According to r2SCAN ΔSCF, an O atom (neighbours Zn at 1.91 Å (which has 4 O), In at 2.07 Å (5 O), In at 2.15 Å (4 O); 3.46 Å from the defect) at an O vacancy (charge 0; the missing O was bonded to 3 In and 1 Zn; nearest metals In at 1.9 Å, In at 2.2 Å, Zn at 2.5 Å, In at 2.6 Å and Ga at 3.2 Å) in amorphous In-Ga-Zn-O (In:Ga:Zn = 4:1:1) (remark: not checked against measurements; a learned potential made the glass) has an O 1s chemical shift in binding energy, referenced to the average of all O sites in the defect-free film of -0.70 eV.
At the DD-PBE0 on HSE06 geometries level, the gallium–silicon complex (Ga(Ge)–Si(Ge)) in rutile GeO₂ (charge +1, spin 1, about Cs symmetry, nucleus: O with 1 Si at 1.83 Å and 2 Ge at 1.92 Å, 4.86 Å from the atom with the most spin, mean of 2 alike) shows an isotropic ¹⁷O hyperfine constant A_iso of -5.16 MHz, an A_dip(¹⁷O) (A∥ = A_iso + 2A_dip) of -5.19 MHz, a nuclear quadrupole coupling constant of ¹⁷O of 7.22 MHz and a net unpaired spin inside the atomic Voronoi polyhedron of 0.057 electrons.